Ru (0001), bare, reaction Ru(tmm)(CO)3 → Ru(tmm)(CO)2* + CO* (Ru(tmm)(CO)3 = tricarbonyl(trimethylenemethane)ruthenium) at a full inhibitor layer of isopropanol (bound by iPrOH → C3H7O* + ½ H2; 3.8 per nm²), less one molecule per cell,, simulation cell cross-section 1.57 nm² / r²SCAN+rVV10 (remark: an unconfirmed saddle; the inhibitors move aside, over an unknown barrier) / shorter of the two reacting Ru-C distances at the TS 2.41 Å / max of the two reacting Ru-C distances at the TS 3.41 Å / reacting Ru-Ru distance at the TS 2.79 Å